PBEsol + defect scattering theory gives interstitial H next to a vacancy of Cu in CuAl (space group C2/m) (vacancy on the 4i Cu site whose nearest neighbor is Al at 2.49 Å, cell with β = 125°) (remark: not checked against measurements) a Tr(Δρ$_{0}$)/(3c) (c → 0) of 6.24 μΩ cm per at.%.
RPBE + defect scattering theory predicts that an Al vacancy defect neighboring O at an interstitial site in intermetallic Al$_{3}$Zr (space group I4/mmm) (Al vacancy on the 4d site, D0_23 structure) (remark: not checked against measurements) has a Tr(Δρ$_{0}$)/(3c) (c → 0) of 32.0 μΩ cm per at.%.
PBEsol + defect scattering theory predicts that an Y vacancy defect neighboring N at an interstitial site in intermetallic Al$_{3}$Y (space group P6$_{3}$/mmc) (in a hole beside the vacant site) (remark: not checked against measurements) has a Tr(Δρ$_{0}$)/(3c) (c → 0) of 66.2 μΩ cm per at.%.
PBEsol + defect scattering theory gives C at a vacancy of Cu near Cu on Al's site in intermetallic Cu$_{3}$Al (space group Pmmn) (in the setting with a < b) (remark: not checked against measurements; another form has nearly the same energy) a Tr(Δρ$_{0}$)/(3c) (c → 0) of 12.8 μΩ cm per at.%.
RPBE + defect scattering theory gives a lattice vacancy neighboring N at an interstitial site in Cu (space group Fm$\bar{3}$m) a Δρ$_{0}$/c in the dilute limit of 9.89 μΩ cm per at.%.
r2SCAN + defect scattering theory gives C at a vacancy of Pt near Pt on Si's site in platinum silicide (PtSi) (space group Pnma) (remark: not checked against measurements; the crystal distorts easily, so it may depend on the cell; may depend on the cell's size) a Tr(Δρ$_{0}$)/(3c) (c → 0) of 63.0 μΩ cm per at.%.
PBEsol + defect scattering theory gives a Nb vacancy defect neighboring C at an interstitial site in niobium silicide (NbSi$_{2}$) (space group P6$_{2}$22) (in a hole beside the vacant site) (remark: not checked against measurements) a Tr(Δρ$_{0}$)/(3c) (c → 0) of 82.9 μΩ cm per at.%.
r2SCAN + defect scattering theory predicts that interstitial O next to a vacancy of Ca in CaSi2 (space group R-3m) (in a hole beside the vacant site) (remark: not checked against measurements; probably only metastable against splitting into two defects) has a Tr(Δρ$_{0}$)/(3c) (c → 0) of 71.5 μΩ cm per at.%, a dilute-limit defect resistivity per at.% for current along a of 60.3 μΩ cm per at.% and a c-axis residual resistivity per atomic percent in the dilute limit of 93.8 μΩ cm per at.%.